DFT results

compound & symmetry & case & functional & remark & activation energy for Hf-vacancy-mediated diffusion at equilibrium under Hf-rich conditions, referenced to the most stable site [eV] & equilibrium activation energy for diffusion by the N vacancy mechanism, relative to its most stable site (Hf-rich limit) [eV] & equilibrium activation energy for diffusion by the Hf vacancy mechanism, relative to its most stable site (N-rich limit) [eV] & activation energy for N-vacancy-mediated diffusion at equilibrium under N-rich conditions, referenced to the most stable site [eV] \\
\hline
HfN & Fm$\bar{3}$m & solute Si atoms, Δμ$_{i}$ ≤ 0 and vacancy E$_{f}$ ≥ 0 as the only bounds on the rich limits, no limits from other compounds & RPBE on r2SCAN geometries & the same calculation in r2SCAN missed its lab check & 5.96 & 3.19 & 3.66 & 3.95 \\